Computed values

We ran DFT (r2SCAN) on the Σ79 (11 1 6)[11-2] symmetric tilt grain boundary in bcc Ta and found that its shortest Ta–Ta interatomic distance is 2.54 Å.